DFT results

DFT-PBEsol gives MgAg2SiTe4 [No. 121] (-3% biaxial strain in the (100) plane) an energy relative to the unstrained cell of 7.130 meV/atom and a mean in-plane stress, positive in tension of -1.247 GPa.
PET-OMAD-S (machine-learned potential) gives Pd3In [No. 221] a lowest optical phonon at the zone centre (negative if imaginary) of 120.5 cm⁻¹.
r2SCAN+SOC predicts that Ti4Si2CN [P-3m1] has an energy of formation of -1.11 eV/atom.
hybrid DFT (HSE06) predicts that VZn5 [No. 10] (on the lattice of ZrZn5) has a density of states within about 0.2 eV of the Fermi level of 0.304 states/eV per atom.
HISS predicts that FeGa [No. 221] (remark: doubtful: the run may have ended in a false, metastable or unconverged electronic or spin state) has a net moment of 1.24 μB/atom.
DFT (r2SCAN) predicts that MgZn4Se3Te2 [Cm] (-2% biaxial strain in the (001) plane) has a longest distance from Zn to its first shell of neighbours of 2.636 Å and a strain normal to the (001) plane of 1.984 %.
PET-OMat-S (machine-learned potential) predicts that Cd3HgTe4 [No. 160] has a volume of 36.5 Å³/atom.
BEEF-vdW predicts that Hg3Zn2Te5 [No. 119] (remark: doubtful: the differences between the cells may be largely numerical noise or rounding; without LO-TO splitting) has a top optical phonon of 170 cm-1.
DFT-PBEsol predicts that WCoRu [No. 44] (remark: without LO-TO splitting) has a top optical phonon of 209 cm-1.
DSH gives As2S2Se [No. 166] a calculated smallest direct gap of 1.388 eV.
DFT (r2SCAN) gives GaAl3As2BiSb [No. 8] a mean distance from Sb to its 4 nearest neighbours of 2.624 Å and a mean distance from Bi to its 4 nearest neighbours of 2.680 Å.
PET-OMat-S (machine-learned potential) gives Li2YGaTe4 [No. 82] an elastic constant C44 of 9.34 GPa, a Poisson's ratio (Hill average) of 0.359, a longitudinal speed of sound in a polycrystal of 2.820 km/s, a transverse speed of sound in a polycrystal of 1.322 km/s and an elastic Debye temperature of 136.4 K.
DFT-PBEsol gives LaPtTe [P-6m2] (remark: without LO-TO splitting) a top optical phonon of 183 cm-1.
SevenNet-l3i5 (machine-learned potential) predicts that NbVN [No. 129] (remark: without LO-TO splitting) has a top optical phonon of 688 cm-1.
DFT (r2SCAN) gives CsBrF2 [R-3m] (+1.5% biaxial strain in the (0001) plane) a volume of 24.2 Å³/atom.
SCAN+rVV10 predicts that Ba3Ga4O9 [No. 166] (remark: doubtful: it includes the strain energy of another functional's geometry) has an energy of formation of -2.45 eV/atom.
hybrid DFT (HSE06) predicts that Li2BaSnO4 [No. 121] has an energy of formation of -2.06 eV/atom.
EV93 gives BeHgZn2S4 [No. 121] a mean electron mass of 0.27 m_e.
hybrid DFT (HSE06) predicts that Cd3ZnSe4 [No. 38] has a volume of 27.5 Å³/atom.
HSE12s predicts that LaSc2Cu [No. 99] (on the lattice of LaY2Cu) has a calculated band gap of 0.00 eV.
DFT-PBEsol gives YGdAl4 [F-43m] an energy of formation of -0.55 eV/atom.
DFT (r2SCAN) gives Cu5Ga [No. 65] (+2% biaxial strain in the (001) plane) a lowest optical phonon at the zone centre (negative if imaginary) of 125.3 cm⁻¹.
DFT-PBEsol gives CsRbLi2BrCl3 [No. 8] a volume of 28.7 Å³/atom.
rev-vdW-DF2 gives SnPtS2Se2 [No. 44] an energy of formation of -0.41 eV/atom.
DFT (r2SCAN) predicts that AgCd2Ga [No. 160] (remark: without LO-TO splitting) has a top optical phonon of 167 cm-1.
DFT (r2SCAN) predicts that Cu2ZnSiSe2Te2 [No. 42] has a lowest optical phonon at the zone centre (negative if imaginary) of 57.41 cm⁻¹, a mean lattice thermal conductivity at 300 K of 5.560 W/(m K) and a mean lattice thermal conductivity at 300 K with a single isotope of each element of 5.636 W/(m K).
hybrid DFT (HSE06) gives V2NiCu [No. 123] a density of states within about 0.2 eV of the Fermi level of 0.579 states/eV per atom and a mean Fermi velocity of 4.683 10⁵ m/s.
BLYP predicts that CaLaIrGa [Amm2] has a volume of 26.2 Å³/atom.
DFT (r2SCAN) gives chalcopyrite-type CuPN2 (+1.5% uniaxial strain along [110]) (remark: without LO-TO splitting) a top optical phonon of 1025 cm-1.
mTASK gives SrMg2Zr3N6 [No. 12] a hole mass (harmonic mean over directions) of 0.442 m_e.
GAM gives W3Mo [Pmm2] a volume of 16.1 Å³/atom.
hybrid DFT (HSE06) predicts that HfPtAg [No. 107] has a bulk modulus of 158 GPa.